Calculated properties

Within GGA-PBEsol, ordered RhAsSe₀.₇₅S₀.₂₅ in R3 is found to have an E_form of -0.64 eV per atom.